DFT results

With PBE, we obtain for SnSiS4 (P2) a mean first-shell distance at the S site of 2.231 Å.